[a collision-limit estimate on CCSD(T)//PBE0-D3(BJ)] gas-phase reaction GaMe3(NHMe2) → GaMe3 + HNMe2 (remark: not checked against measurements): log10 of an upper bound on the high-pressure rate constant in s⁻¹ (200 °C) = 8.6, log10 of an upper bound on the high-pressure rate constant in s⁻¹ (300 °C) = 10.2, log10 of an upper bound on the high-pressure rate constant in s⁻¹ (400 °C) = 11.4
[a collision-limit estimate on PBE0-D3(BJ)] gas-phase reaction [Ga(NCO)3]2 → 2 Ga(NCO)3 (remark: not checked against measurements): log10 of an upper bound on the high-pressure rate constant in s⁻¹ (200 °C) = 2.2, log10 of an upper bound on the high-pressure rate constant in s⁻¹ (300 °C) = 5.1, log10 of an upper bound on the high-pressure rate constant in s⁻¹ (400 °C) = 7.1
[a collision-limit estimate on r²SCAN-D4//PBE0-D3(BJ)] gas-phase reaction Zr(SiMe3)4 → Zr(SiMe3)3 + SiMe3 (remark: not checked against measurements): log10 of an upper bound on the high-pressure rate constant in s⁻¹ (200 °C) = -4.6, log10 of an upper bound on the high-pressure rate constant in s⁻¹ (300 °C) = -0.3, log10 of an upper bound on the high-pressure rate constant in s⁻¹ (400 °C) = 2.8
[a collision-limit estimate on r²SCAN-D4//PBE0-D3(BJ)] gas-phase reaction BHF2 → BF2 + H (remark: not checked against measurements): log10 of an upper bound on the high-pressure rate constant in s⁻¹ (200 °C) = -30.9, log10 of an upper bound on the high-pressure rate constant in s⁻¹ (300 °C) = -22.6, log10 of an upper bound on the high-pressure rate constant in s⁻¹ (400 °C) = -16.7
[a collision-limit estimate on PBE0-D3(BJ)] the gas-phase reaction PMe2 → PMe + Me (remark: not checked against measurements): log10 of an upper bound on the high-pressure rate constant in s⁻¹ (200 °C) = -13.7, log10 of an upper bound on the high-pressure rate constant in s⁻¹ (300 °C) = -8.3, log10 of an upper bound on the high-pressure rate constant in s⁻¹ (400 °C) = -4.5
[a collision-limit estimate on PBE0-D3(BJ)] the gas-phase reaction Co(SiCl3)(CO)4 → Co(CO)4 + SiCl3 (remark: not checked against measurements): log10 of an upper bound on the high-pressure rate constant in s⁻¹ (200 °C) = -5.5, log10 of an upper bound on the high-pressure rate constant in s⁻¹ (300 °C) = -0.9, log10 of an upper bound on the high-pressure rate constant in s⁻¹ (400 °C) = 2.3
[a collision-limit estimate on PBE0-D3(BJ)] gas-phase reaction SiH2Cl2 → SiHCl2 + H (remark: not checked against measurements): log10 of an upper bound on the high-pressure rate constant in s⁻¹ (200 °C) = -22.9, log10 of an upper bound on the high-pressure rate constant in s⁻¹ (300 °C) = -15.9, log10 of an upper bound on the high-pressure rate constant in s⁻¹ (400 °C) = -11.0
[a collision-limit estimate on PBE0-D3(BJ)] gas-phase reaction TiF(OH)3 → Ti(OH)3 + F (remark: not checked against measurements): log10 of an upper bound on the high-pressure rate constant in s⁻¹ (200 °C) = -43.5, log10 of an upper bound on the high-pressure rate constant in s⁻¹ (300 °C) = -32.9, log10 of an upper bound on the high-pressure rate constant in s⁻¹ (400 °C) = -25.5
[a collision-limit estimate on ωB97M-V//PBE0-D3(BJ)] gas-phase reaction AlBr3(CO) → AlBr3 + CO (remark: not checked against measurements; at the collision or kT/h limit): log10 of an upper bound on the high-pressure rate constant in s⁻¹ (300 °C) = 13.1, log10 of an upper bound on the high-pressure rate constant in s⁻¹ (400 °C) = 13.1
[a collision-limit estimate on ωB97M(2)//PBE0-D3(BJ)] the gas-phase reaction Mg(acnac)2 → Mg(acnac) + acnac, acnac: 4-methylamino-3-penten-2-onato (remark: not checked against measurements): log10 of an upper bound on the high-pressure rate constant in s⁻¹ (200 °C) = -32.8, log10 of an upper bound on the high-pressure rate constant in s⁻¹ (300 °C) = -23.4, log10 of an upper bound on the high-pressure rate constant in s⁻¹ (400 °C) = -16.8
[a collision-limit estimate on ωB97M-V//PBE0-D3(BJ)] gas-phase reaction LaCl3(OH2) → LaCl3 + H2O (remark: not checked against measurements): log10 of an upper bound on the high-pressure rate constant in s⁻¹ (200 °C) = 6.1, log10 of an upper bound on the high-pressure rate constant in s⁻¹ (300 °C) = 7.9, log10 of an upper bound on the high-pressure rate constant in s⁻¹ (400 °C) = 9.2
[a collision-limit estimate on CCSD(T)//PBE0-D3(BJ)] gas-phase reaction [La(SiH3)3]2 → 2 La(SiH3)3 (remark: not checked against measurements; a species has a lower, rearranged form): log10 of an upper bound on the high-pressure rate constant in s⁻¹ (200 °C) = -12.4, log10 of an upper bound on the high-pressure rate constant in s⁻¹ (300 °C) = -6.0, log10 of an upper bound on the high-pressure rate constant in s⁻¹ (400 °C) = -1.6
[a collision-limit estimate on ωB97M(2)//PBE0-D3(BJ)] gas-phase reaction B(NH2)2(NMe2) → B(NH2)(NMe2) + NH2 (remark: not checked against measurements): log10 of an upper bound on the high-pressure rate constant in s⁻¹ (200 °C) = -38.4, log10 of an upper bound on the high-pressure rate constant in s⁻¹ (300 °C) = -28.4, log10 of an upper bound on the high-pressure rate constant in s⁻¹ (400 °C) = -21.4
[a collision-limit estimate on r²SCAN-D4//PBE0-D3(BJ)] gas-phase reaction Al(OtBu)3 → Al(OtBu)2 + OtBu (remark: not checked against measurements): log10 of an upper bound on the high-pressure rate constant in s⁻¹ (200 °C) = -29.9, log10 of an upper bound on the high-pressure rate constant in s⁻¹ (300 °C) = -20.9, log10 of an upper bound on the high-pressure rate constant in s⁻¹ (400 °C) = -14.6
[a collision-limit estimate on ωB97M-V//PBE0-D3(BJ)] gas-phase reaction GeH3(OtBu) → GeH2(OtBu) + H (remark: not checked against measurements): log10 of an upper bound on the high-pressure rate constant in s⁻¹ (200 °C) = -20.9, log10 of an upper bound on the high-pressure rate constant in s⁻¹ (300 °C) = -14.3, log10 of an upper bound on the high-pressure rate constant in s⁻¹ (400 °C) = -9.6
[a collision-limit estimate on ωB97M(2)//PBE0-D3(BJ)] gas-phase reaction AlI3 → AlI2 + I (remark: not checked against measurements): log10 of an upper bound on the high-pressure rate constant in s⁻¹ (200 °C) = -18.7, log10 of an upper bound on the high-pressure rate constant in s⁻¹ (300 °C) = -12.4, log10 of an upper bound on the high-pressure rate constant in s⁻¹ (400 °C) = -8.1